| crystal | symmetry | case | method | remark | result |
|---|---|---|---|---|---|
| HCOOH(ad) on an Ir(211) slab preloaded with 1.6 acac ligands per nm² | - | 1.82 nm² cell, acac: acetylacetonate | RPBE//rev-vdW-DF2 | the same calculation in rev-vdW-DF2 missed its lab check on clean surfaces; the layer rearranges into a lower form than its reference; the search may have missed a lower arrangement of the layer | E$_{ad}$ (negative = bound) -0.27 eV |
| amorphous ternary oxide containing indium and zinc in a mole ratio of 1 to 2 | - | Zn atom (neighbours O at 1.90, 2.02 and 2.05 Å; H at 1.60 Å; nearest metal Zn at 2.92 Å; 1.6 Å from the defect) at interstitial H (charge -1; as H on metal; nearest metals Zn at 1.6 Å, In at 2.2 Å, Zn at 2.4 Å, In at 3.1 Å and Zn at 3.1 Å) | HSE06 ΔSCF on r2SCAN geometries | not checked against measurements; a learned potential made the glass; usually not the lowest form at this charge; without the cell's charged background, about 0.2 eV higher per unit of positive charge | Zn 2p core-level binding energy shift relative to the Zn average in the defect-free film -0.15 eV |
| Y/F co-substituted polar orthorhombic Hf$_{0.5}$Zr$_{0.5}$O$_2$, Y at 3.12% of the cation sublattice and F at 1.56% of the anion sublattice | - | stress-free, one quasi-random Zr16Hf15YO63F cell, lowest unconstrained path found for polarization reversal in 32 formula units | r2SCAN+rVV10 | not checked against measurements | ferroelectric switching barrier 54.9 meV per formula unit |
| zinc blende Zn$_{0.67}$Mg$_{0.33}$O doped with 4.17% Be on the cation sites | - | stress-free, one quasi-random Zn30Mg16Be2O48 cell | r2SCAN+rVV10 | not checked against measurements | total energy relative to the wurtzite structure 24.7 meV per formula unit |
| amorphous SiO$_2$ bearing 1.4 free OH groups per nm² | - | ligand transfer O* + CH3COCl → O-CO(CH3)* + Cl*, which hands Cl to a top Si atom (originally bonded to 4 O), 1.45 nm² cell | rev-vdW-DF2//r2SCAN+rVV10 | not checked against measurements; a higher saddle may lie on the way; a lower path may exist; one patch of a glass that a learned potential made; the barrier may be largely the molecule's release from another site; the site is in a strained three-membered ring; the surface is metastable, as it has a lower form | ΔE‡ relative to the adsorbed state 1.63 eV; E$_{TS}$ − E$_{separated}$ reactants 0.80 eV; barrier height for the reverse reaction 2.02 eV |
| ZnO(0001) (wurtzite, hydroxylated, 5.6 bridging OH per nm²) | - | reaction O-ZnCl* + H2O → O-Zn(OH)* + HCl (co-reactant's ligand exchange; following O-H* + ZnCl2 → O-ZnCl* + HCl; the grafted Zn is bonded to one O and one OH of the surface), 1.08 nm² cell | HSE06-D3(BJ)//r2SCAN+rVV10 | r2SCAN+rVV10 missed its lab check on barriers; a higher saddle may lie on the way; a lower path may exist; other bonds change too; the barrier may be largely the molecule's release from another site; the polar slab has an unscreened field; the products lie above the transition state; the reference surface relaxed to a lower form; the saddle covers only part of the step; the surface rearranged as it relaxed | transition-state energy above the adsorbed reactants 1.12 eV; barrier height measured from the separated reactants -0.34 eV; overall energy barrier including desorption (largest rise from any state to a subsequent one) 2.61 eV |
| amorphous GeSe2 | - | one Xe atom, at one cell's lowest site, centred 3.58 Å from the nearest atom of the undisturbed glass, closest contact Xe to Se 3.75 Å, at rest | r2SCAN+rVV10 | a learned potential made the glass | QTAIM charge of Xe 0.00 e; largest atomic displacement u$_{max}$ (glass atoms only) 0.19 Å; glass-network distortion energy ΔE$_{dist}$ 0.03 eV |
| RuTi | Pm-3m | Ir migration by the vacancy mechanism, on Ru's site, paired with a vacancy of Ru | optB86b-vdW on r2SCAN geometries | not checked against measurements; an upper bound; activation energies built on it missed their lab check | E$_m$ (3D) 4.43 eV; energy of the highest solute–vacancy exchange transition state above the lowest-energy solute–vacancy pair 3.72 eV |
| WO$_3$ with an amorphous structure | - | one Ar atom, at one cell's bottleneck, centred 2.92 Å from the nearest atom of the undisturbed glass, closest contact Ar to O 2.99 Å | r2SCAN on r2SCAN+rVV10 geometries | not checked against measurements; a learned potential made the glass; its cells are open ones, with large voids | permeation activation energy E$_P$ (maximum along the most favorable pathway through the glass, measured from the free gas) 0.07 eV; bottleneck energy of the easiest diffusion path through the glass, relative to the most stable site 0.14 eV |
| amorphous ternary oxide containing gallium and zinc in a mole ratio of 5 to 1 | - | H atom (neighbours Zn at 1.73 Å (which has 3 O), Ga at 1.81 Å (3 O); nearest O at 2.55 and 2.77 Å) at an O vacancy holding one H (charge 0; as H on metal; the missing O was bonded to 2 Ga and 1 Zn; nearest metals Ga at 1.6 Å, Ga at 1.9 Å, Zn at 2.3 Å, Ga at 3.0 Å and Ga at 3.3 Å) | r²SCAN | a learned potential made the glass; this form is never the stable one in HSE06 | integrated s spin density within the atom's PAW sphere 0.069 electrons |
| an N dangling bond (backed by three Ga) with added F near the interface of Si3N4 on the polar faces of GaN | - | 1.1 Å into the GaN from interface 2, the N face, (000-1), of GaN against Si3N4 | HISS | one site in one model; shallow levels aren't counted; a lower structure may be missing; the passivant doesn't stay bonded at the defect; the defect moves or rebonds away from this site | equilibrium charge state with E$_F$ = E$_{VBM}$ of GaN 0.00 e; stable charge state for the Fermi level at the GaN conduction band minimum -2 e |
| Si$_2$H$_6$(ads) → SiH$_3$SiH$_2$(ads) + H(ads) on Si-terminated PtSi(011), axes b < a < c, at an Cl precoverage of 6.3 nm⁻² | - | 1.58 nm² cell | harmonic transition-state theory on rev-vdW-DF2 | this method missed its lab check on clean surfaces' barriers; the surface itself rearranges | log10(k$_{rev}$/s⁻¹) at 300 °C, per site at unit coverages 10.0 |
| P63mc 4H-SiC with 2.78% S occupancy of the C sublattice (1.3×10²¹ cm⁻³) | - | periodic array of neutral dopants, site beside 4 Si (hexagonal), at the undoped r2SCAN lattice, second-lowest competing form, moved to the site beside 4 Si (quasi-cubic), site symmetry 3m | r²SCAN | not checked against measurements | energy relative to the preferred form with site symmetry m 0.27 eV; avg. NN bond length at the S atom 2.189 Å; d$_{min}$(S–NN) 2.188 Å; max. S NN distance 2.191 Å; displacement of the S atom from its ideal lattice site 0.00 Å |
| zinc telluride | - | Sc on the Zn site (ScZn), net spin 0 μB at charge +1 and 1 μB at charge 0 | DD-r2SCAN | such values missed their lab check | vertical transition energy for radiative electron capture, initial charge state +1 0.53 eV; vertical photoionization energy for electron emission from charge state 0 0.89 eV; vertical PL energy, valence band hole captured by the defect at q = 0 1.60 eV; vertical excitation energy from the VBM to the defect level, initial charge state +1 1.96 eV |
| 2H-MoTe$_2$ (space group P63/mmc) with Sb replacing 2.08% of the Te atoms (5.4×10²⁰ cm⁻³) | - | bulk layered crystal, periodic array of neutral dopants, at the undoped r2SCAN+rVV10 lattice, no spin-orbit coupling | LAK on r2SCAN+rVV10 geometries | not checked against measurements | E$_V$(doped) − E$_V$(undoped) with the host cores aligned 0.086 eV; unfolded weight at the valence band edge E$_v$ 88 %; Sb character of the VBM 5.6 %; change in CBM energy due to doping, with the host atom cores as reference 0.023 eV; conduction-band-edge spectral weight after doping 99 %; Sb share of the CB edge 0.4 % |
| GaF$_3$(01$\bar{1}$2), fivefold site | - | ligand transfer F* + BCl3 → Cl* + BFCl2, which hands Cl to a top Ga atom (originally bonded to 5 F; already with 2 Cl in place of as many F), 2.01 nm² cell | r2SCAN+rVV10 | this method missed its lab check on barriers; a higher saddle may lie on the way; other bonds change too; the saddle covers only part of the step | reverse reaction barrier with the products still adsorbed 1.74 eV |
| ferroelectric orthorhombic hafnium(IV) oxide | - | O vacancy defect paired with C on the O site (VO–CO), charge +1, spin 1/2, on the O site with 4 Hf at a mean 2.18 Å and the O site with 4 Hf at a mean 2.18 Å, about C1 symmetry, nucleus: Hf with 6 O at 1.99 to 2.84 Å and 1 C at 2.15 Å, 2.15 Å from the atom with the most spin | DD-PBE0 on HSE06 geometries | this charge is never the stable one; the electron may be partly the host's own; the isotropic part lacks core polarization | A$_{iso}$(¹⁷⁷Hf) -13.9 MHz; axial part (A∥ − A$_{iso}$)/2 of the ¹⁷⁷Hf hyperfine tensor -0.73 MHz |
| amorphous Ru$_{37}$Ta$_{37}$N$_{26}$ with one Ta atom replaced by Zr | - | mean over sites | r²SCAN | not checked against measurements; a learned potential made the glass; only 2 sites gave a value | E$_f$ of the substitutional defect relative to bulk Zr and bulk Ta -0.72 eV |
| monoclinic zirconium(IV) oxide | P2$_1$/c | O self-interstitial paired with Ta on the Zr site (O$_{i}$–Ta$_{Zr}$), charge 0, spin 1/2, about C1 symmetry, nucleus: Ta with 7 O at 1.94 to 2.31 Å, part of the defect, 3.73 Å from the atom with the most spin | DD-PBE0 on HSE06 geometries | this charge is never the stable one | Voronoi atomic spin population ρ -0.001 electrons |
| gallium dangling bond back-bonded to three nitrogen atoms near the interface of SiO$_2$ on polar Al$_{0.25}$Ga$_{0.75}$N faces | - | 0.6 Å into the Al0.25Ga0.75N from interface 1, the metal face, (0001), of Al0.25Ga0.75N against SiO2, total charge 0, reaction: among the atoms of Ga-H + HCl, a step that breaks Ga-O, Ga-H and Cl-H and forms Al-Cl and H-H | r2SCAN+rVV10 | one path at one site in one model; a more direct path may be much lower; an end point may not be fully relaxed; may include a change elsewhere in the stack; more than one step, with one saddle converged; not checked against measurements | ΔE$_{TS}$ relative to a lone neutral passivated DB and HCl gas 0.49 eV |
| polar o-HfO$_2$ with 6.25% of the cations replaced by Ca and 3.12% of the O sites left vacant as compensation | - | clamped to the polar phase's (111) plane at -2% biaxial strain, in its own lowest orientation, one quasi-random Hf30Ca2O62 cell | r2SCAN+rVV10 | not checked against measurements | smallest pseudocubic lattice constant 4.986 Å; intermediate pseudocubic lattice parameter 5.057 Å; longest pseudocubic lattice parameter 5.197 Å |
| gaseous Zn(allyl)2⁻ | - | doublet, anion of: bis(allyl)zinc | ωB97X-D3(BJ) | - | zero-point energy correction 3.728 eV |
| ZrSiO$_4$ with an amorphous structure | - | one N2 molecule, at one cell's bottleneck, in a ring of 1 Zr, 6 Si and 7 O atoms, centred 1.69 Å from the nearest atom of the undisturbed glass, closest contact N to O 2.46 Å | rev-vdW-DF2 on r2SCAN+rVV10 geometries | not checked against measurements; a learned potential made the glass | permeation activation energy E$_P$ (maximum along the most favorable pathway through the glass, measured from the free gas) 2.00 eV; bottleneck energy of the easiest diffusion path through the glass, relative to the most stable site 2.18 eV |
| IrO2 | P42/mnm | Cr migration by the vacancy mechanism, on Ir's site, paired with a vacancy of Ir | optB86b-vdW on r2SCAN geometries | the same calculation in r2SCAN missed its lab check | activation energy for diffusion with a frozen-in vacancy concentration 4.22 eV |